GaNb3O9 in Pmc21 by DFT-r2SCAN -> NN Nb–O separation 1.77 Å, NN Ga–O separation 1.86 Å
NbCrGa intermetallic in Amm2, No. 38 by DFT-r2SCAN -> maximum sphere-projected spin moment 2.40 Bohr magnetons, energy difference E_non-AM − EAM between the most stable non-altermagnetic and altermagnetic orders -104 meV per magnetic atom
CsC3N3Se3 in C2/c, No. 15 by r2SCAN+rVV10 -> average atomic basin volume of cesium from Bader analysis 36.9 Å^3, average atomic basin volume of carbon from Bader analysis 11.1 Å^3, average atomic basin volume of nitrogen from Bader analysis 21.5 Å^3, average atomic basin volume of selenium from Bader analysis 30.4 Å^3
nickel copper nitride (Ni4CuN) in C2/c, No. 15 by DFT-r2SCAN -> Ni-3d N(EF) per eV per Ni atom 0.61, Cu-3d N(EF) per eV per Cu atom 0.20, N-2p N(EF) per eV per N atom 0.26
CoIrP in F-43m by DFT-r2SCAN -> V/N 12.8 Å³/atom
ScHfCu2Al4 in Amm2 by DFT-r2SCAN -> total DOS at the Fermi energy calculated with SOC 0.49 per eV per atom, cohesive energy with SOC 4.45 eV per atom
titanium platinum nitride (Ti2PtN) in Cmcm, No. 63 by DFT-r2SCAN -> interband part of Im ε(ω) at a photon energy of 3 eV 19, interband part of Im ε(ω) at a photon energy of 5 eV 10
C14H20CoN8O8 in P-1, No. 2 by r2SCAN+rVV10 -> electron band mass 21.00 m₀
barium gold silicide (BaAuSi) in P-6m2, No. 187 by DFT-r2SCAN -> ρλ figure of merit along the worst transport axis 84.2 ×10⁻¹⁶ Ω m²
Ti2Co2Pd in P4/mbm by DFT-r2SCAN -> Ti-3d N(EF) per eV per Ti atom 0.66, Co-3d N(EF) per eV per Co atom 0.30, Pd-4d N(EF) per eV per Pd atom 0.18
Ra4LuMn3O12 in R-3m by r2SCAN+U -> O 2p orbital occupancy per atom 5.1, normalized first moment of the occupied O 2p projected density of states about EF -2.00 eV
lanthanum zinc arsenide (LaZn3As3) in R-3, No. 148 by DFT-r2SCAN -> NN Zn–As separation 2.51 Å, NN La–As separation 3.05 Å
Y3Zn2Al in P4/mmm by DFT-r2SCAN -> abs(CQ) for Al 3.65 MHz, maximum aluminum nuclear quadrupole resonance (NQR) frequency 1.10 MHz
CuTlPS3 in P21/c, No. 14 by DFT-r2SCAN -> hole effective mass mh* at 6° from [001] 3.8 m₀, b-axis hole mass mh,b 4.5 m₀, hole effective mass at 6° from the a* axis 8.0 m₀
Cu2AgPS4 in Pmn21, No. 31 by DFT-r2SCAN -> C11 113 GPa, C12 61.6 GPa, C13 55.1 GPa, C22 111 GPa, C23 48.2 GPa, C33 145 GPa
MgCuGa intermetallic in Pnma, No. 62 by DFT-r2SCAN -> V/N 15.8 Å³/atom
La2IrPdZn intermetallic in P4/nmm, No. 129 by DFT-r2SCAN -> reflectivity (450 nm) 51 %, reflectivity (550 nm) 51 %, reflectivity (633 nm) 59 %, reflectivity (650 nm) 59 %
magnesium gold fluoride (MgAuF6) in R-3, No. 148 by DFT-r2SCAN -> average atomic basin volume of magnesium from Bader analysis 4.6 Å^3, average atomic basin volume of gold from Bader analysis 12.9 Å^3, average atomic basin volume of fluorine from Bader analysis 14.0 Å^3
lanthanum iron silicide (LaFeSi2) in P-1, No. 2 by DFT-r2SCAN -> heat of formation -0.57 eV per atom
YZr2In intermetallic in P4/mmm, No. 123 by DFT-r2SCAN -> average Y Bader charge 1.16 e, average Zr Bader charge 0.25 e, average In Bader charge -1.66 e
NbAuZn4 intermetallic in P6/mmm, No. 191 by DFT-r2SCAN -> interband part of Im ε(ω) at a photon energy of 3 eV 9.9, interband part of Im ε(ω) at a photon energy of 5 eV 16
FrCaBiCl6 in P312 by r2SCAN+rVV10 -> electron band mass 1.50 m₀
AgIn2Al intermetallic in R3m, No. 160 by DFT-r2SCAN -> ρλ figure of merit along the worst transport axis 17.1 ×10⁻¹⁶ Ω m²
lanthanum platinum phosphide (La2Pt3P) in Fmmm, No. 69 by DFT-r2SCAN -> lightness in the CIE L*a*b* color space 74, colour parameter a* 6, b* value 2, C* (CIELAB color) 6